Computed values

Within DFT (LDA), the (100) surface of Ga2BN3 [Imm2] (8.8 Å film) is found to have an electron affinity (EA) of 3.84 eV.
the (010) cobalt phosphosulfide surface [P2$_1$/c, monoclinic] (10.7 Å thin film) was studied in r2SCAN+rVV10, where its electron affinity (EA) equals 4.89 eV.
Within DFT-PBEsol, the (010) UCaBa$_2$O$_6$ surface [P2$_1$/c, monoclinic] (9.1 Å thin film) is found to have an electron affinity (EA) of 3.34 eV.
the (100) K$_3$H$_2$F surface [Immm, orthorhombic] (9.7 Å thin film) was studied in DFT-PBEsol, where its electron affinity (EA) equals 0.75 eV.
Within hybrid DFT (HSE06), the (110) surface of TlInF3 [C2/m] (16.7 Å film) is found to have an electron affinity (EA) of 2.95 eV.
The (100) surface of Si2CGe [Fmm2] (5.2 Å film) was studied in DFT (LDA), where its electron affinity (EA) equals 4.82 eV.
Within MS0, an ultrathin sheet of InSbO$_3$ [R-3, rhombohedral] (1-layer slab) is found to have an electron affinity (EA) of 2.14 eV.
The (110) surface of La2Ti2O7 [C2/m] (11.6 Å film) was studied in HISS, where its electron affinity (EA) equals 1.47 eV.
Within hybrid DFT (HSE06), the (110) lead hexafluorozirconate surface [Cmme, orthorhombic] (9.3 Å thin film) is found to have an electron affinity (EA) of 2.77 eV.
Within hybrid DFT (HSE06), a (010) film of IrGa2O6 (about 10 Å thick (on the ordered crystal's own axes), with S for the outermost O) (remark: doubtful) is found to have an electron affinity (EA) of 6.26 eV.
Within hybrid DFT (HSE06), the (10-11) corundum-type vanadium(III) oxide surface [R-3c, rhombohedral] (7.9 Å thin film) (remark: doubtful) is found to have an electron affinity (EA) of 3.67 eV.
Within vdW-DF-C09, the (010) surface of Pb3SSe2 [P21/m] (8.5 Å film) is found to have an electron affinity (EA) of 3.49 eV.